Task: estimate the optB86b-vdW result for trigonal ScTaS₂ (space group P3̄m1) (+3% biaxial strain in the (11-20) plane).
Answer: calculated energy band gap 0.0 eV

Task: estimate the DFT-PBE result for orthorhombic PdAu₇ (space group Cmmm) (-3% uniaxial strain along [100], other dimensions held).
Answer: D(E) averaged from about 0.2 eV below to about 0.2 eV above EF 0.315 states/eV per atom

Q: What does vdW-DF give for tetragonal MgCdGe₂P₄ (space group I4̄) (-1.2% biaxial strain in the (001) plane) (remark: doubtful: the result may have an error that comes from the set-up or the analysis)?
A: The hole effective mass (harmonic mean over directions) is 0.300 mₑ.

Q: What does PET-OMat-S (machine-learned potential) give for TlGa2As3 (space group I-4m2)?
A: The second-order elastic constant C44 is 37.15 GPa.

Q: What does DFT-PBEsol give for cubic PbCaZrSnO₆ (space group F4̄3m)?
A: The cell volume per atom is 14 Å3/atom.

Task: estimate the DFT-PBEsol result for orthorhombic Hf₂ZrSiO₈ (space group Amm2) (on the lattice of Hf2ZrTiO8) (remark: doubtful).
Answer: me* 1.14 mₑ

Q: What does vdW-DF-C09 give for monoclinic FeNiP₂Br₂ (space group Pm) (at 6 GPa)?
A: The D(E) averaged from about 0.2 eV below to about 0.2 eV above EF is 0.527 states/eV per atom.

Q: What does DFT (r2SCAN) give for hexagonal LuPdIn (space group P6̄2m) (+2% biaxial strain in the (0001) plane)?
A: The cell volume per atom is 21 Å3/atom.

Q: What does SevenNet-l3i5 (machine-learned potential) give for Mg7La (space group P4/mmm) (-1% biaxial strain in the (001) plane)?
A: The E_strain is 0.253 meV/atom and the half-trace of the in-plane stress tensor (compression negative) is -0.162 GPa.

Task: estimate the DFT-PBEsol result for trigonal LiSbS₂ (space group P3̄m1).
Answer: hole effective mass (harmonic mean over directions) 0.661 mₑ, Voigt–Reuss–Hill shear modulus 26.00 GPa, Young's modulus (Voigt–Reuss–Hill average) 66.06 GPa, second-order elastic constant C11 99.96 GPa and second-order elastic constant C12 35.41 GPa

Q: What does DFT (LDA) give for trigonal BiTaS₂Se₂ (space group P3m1) (at 4.5 GPa)?
A: The calculated energy band gap is 0.0 eV.

Task: estimate the PET-OMAD-S (machine-learned potential) result for GeSi2N4 (space group P21/m) (at 10 GPa).
Answer: cell volume per atom 11 Å3/atom

Q: What does HSE06@PBE give for LiBaB3S6 (space group Cc) (+3% biaxial strain in the (001) plane, other dimensions held)?
A: The calculated lowest direct band-gap energy E_dir is 4.062 eV.

Q: What does DFT-PBE give for monoclinic RuNiGe₂ (space group P2₁) (+0.5% biaxial strain in the (010) plane)?
A: The cell volume per atom is 14 Å3/atom.

Q: What does DFT (r2SCAN) give for BC8 Ge (+3% biaxial strain in the (110) plane)?
A: The density is 5.458 g/cm³, the avg. NN distance rNN is 2.448 angstrom, the shortest Ge nearest-neighbour distance is 2.446 angstrom, the longest Ge bond length in the first coordination shell is 2.573 angstrom and the (110) out-of-plane strain is -1.347 %.
In experiments on Ge (δ, cubic, Ia-3), the density is 5846 kg/m³ (metastable, decompressed from high pressure).

Q: What does DFT-PBEsol give for Heusler VMn₂Al (remark: doubtful)?
A: The net magnetic moment μ is 0.5 μ_B/atom.
Measurements on it find a saturation moment per atom of 0.5 μB (L2_1 Heusler).